Calculated properties

We ran DFT (LDA) on Ge$_{2}$Sc$_{2}$Te$_{5}$ (P$\bar{3}$m1) (+0.8% biaxial strain in the (10-10) plane) and found that its calculated bandgap energy is 0.6 eV. We ran DFT-PBE on CuTi (R$\bar{3}$m) (on the lattice of TiAl) and found that its calculated bandgap energy is 0.0 eV. We ran GLLB-SC on Ba$_{2}$O$_{6}$SnTi (Fm$\bar{3}$m) (+2% uniaxial strain along [001]) and found that its calculated bandgap energy is 5.0 eV. We ran PBE0 on MnSe (manganese selenide) (R$\bar{3}$m) and found that its calculated bandgap energy is 3.2 eV. In the lab, MnSe (NaCl type, Fm-3m) shows a band gap of 2.5 eV. We ran DFT-PBE on baddeleyite-type NOTa (-1.2% uniaxial strain along [001]) and found that its calculated bandgap energy is 1.9 eV. In the lab, unstrained NOTa (P21/c) shows a band gap of 2.5 eV (approximate value). We ran GW (G₀W₀@PBE) on γ-AlHO$_{2}$ (Cmc2$_{1}$) (+1.6% biaxial strain in the (010) plane) and found that its calculated bandgap energy is 8.0 eV. When AlH$_{8}$N$_{4}$Rb (P4/n) is calculated with HSE06@PBE, the calculated bandgap energy is 4.7 eV. We ran PBE0@PBE on MgH2MoO5 (P-1) and found that its calculated bandgap energy is 6.6 eV. We ran HSE06@PBE on Br$_{4}$ORb$_{6}$ (R$\bar{3}$c) and found that its calculated bandgap energy is 3.1 eV. We ran HSE06@PBE on K2NiF4-type barium orthostannate (+1.5% biaxial strain in the (001) plane) and found that its calculated bandgap energy is 4.2 eV. When a sheet of Bi3SbTe6 (+1.2% biaxial strain in its plane) is calculated with DFT-HSE06, the calculated bandgap energy is 1.2 eV. We ran HSEsol on TiMn3O6 (R3) and found that its calculated bandgap energy is 1.5 eV. We ran DFT-PBE on CoFe$_{4}$Pt$_{3}$ (I4/mmm) (-1.2% biaxial strain in the (001) plane) and found that its calculated bandgap energy is 0.0 eV. When sulvanite copper niobium sulfide (+2% uniaxial strain along [001]) is calculated with AM05+U, the calculated bandgap energy is 1.8 eV. We ran DFT-r2SCAN on CCrInSc (P$\bar{6}$m2) and found that its calculated bandgap energy is 0.0 eV. We ran DFT (LDA) on Ta2Nb3TiC6 (Pm) and found that its calculated bandgap energy is 0.0 eV.